- NbMoN2 [Pmc2_1]: SevenNet-0 (machine-learned potential) bulk modulus 286 GPa
- CuIn2SnBi [P3m1]: DFT-PBEsol bulk modulus 55 GPa
- w-BN [P63mc]: DFT-HSE06 (remark: doubtful: it includes the strain energy of another functional's geometry) energy relative to the P63/mmc structure 48.90 meV/atom
- zircon-type BiVO4, (001)-plane biaxial strain: +1.6%: HISS theoretical band gap 4.41 eV
- YAgSeS [P3m1], 3/3 superlattice: DFT-HSE06 theoretical band gap 2.68 eV
- Sc2AgGa3 [P3m1], with the lattice vectors of Sc2CuGa3: DFT-r2SCAN mean distance to the nearest neighbour 2.599 Å, mean distance from the Ag site to its 10 nearest neighbours 2.786 Å
- Co8Sn [I4/mmm]: HSE03 net moment 1.58 μB/atom
- AgNi2Cu3 [P6/mmm]: PET-OMat-S (machine-learned potential) volume 13.3 Å³/atom
- ordered Ca2Al1.5Ga0.5O5 [C2/m]: DFT-r2SCAN volume 11.7 Å³/atom
- Y3Si2 [P4/mbm]: PET-OMat-S (machine-learned potential) shear modulus (Hill average) 41.07 GPa, Young's modulus (Hill average) 103.7 GPa, elastic constant C11 133.2 GPa, elastic constant C12 40.18 GPa, elastic constant C13 53.71 GPa, elastic constant C33 96.55 GPa
- SrGa4S7 [C2/c]: DFT-PBEsol lowest optical phonon at the zone centre (negative if imaginary) 39.59 cm⁻¹, mean electronic relative permittivity 5.538, long-wavelength refractive index (mean over directions) 2.353
- PtIrNi2Al4 [Pmm2]: AM05 volume 12.8 Å³/atom
- ordered CdSe0.6Te0.4 [R3m], -0.75% [0001] uniaxial strain: N12 volume 30.8 Å³/atom
- LaGa3Al4 [P4/mmm]: DFT-PBEsol bulk modulus 72 GPa
- WPtAu [I4mm]: DFT-r2SCAN resistivity times mean free path, ρλ (along c) 13.53 10⁻¹⁶ Ω m²
- ZnIr2Te4 [Fd-3m]: DFT-PBEsol bulk modulus 81 GPa
- HfZrSiP [R3m]: HISS density of states within about 0.2 eV of the Fermi level 0.476 states/eV per atom, mean Fermi velocity 4.082 10⁵ m/s
- HfPt2Se3Te3 [P3m1]: rev-vdW-DF2 theoretical band gap 0.00 eV
- V5Mo [P-3m1]: DFT-HSE06 (remark: without LO-TO splitting) top optical phonon 296 cm-1
- Ni3Zn3Ge [R-3m]: DFT-PBEsol energy of formation -0.22 eV/atom
- BaSrZn2SiGa [P3m1]: PET-MAD-S 1.6 (machine-learned potential) lowest optical phonon at the zone centre (negative if imaginary) 67.18 cm⁻¹
- BiSbAlS4Br [Cm], (001)-plane biaxial strain: -1.6%: HSE06+D3(BJ) theoretical smallest direct gap 2.278 eV, energy relative to the unstrained cell 3.735 meV/atom, mean in-plane stress, positive in tension -1.726 GPa
- SnZnS2 [R3m], (0001)-plane biaxial strain: +1.5%: r2SCAN+rVV10 energy relative to the unstrained cell 3.894 meV/atom, mean in-plane stress, positive in tension 1.721 GPa
- L12 TiPd3, (111)-plane biaxial strain: +1.5%: DFT-HSE06 mean Fermi velocity 3.091 10⁵ m/s, energy relative to the unstrained cell 7.742 meV/atom, mean in-plane stress, positive in tension 5.381 GPa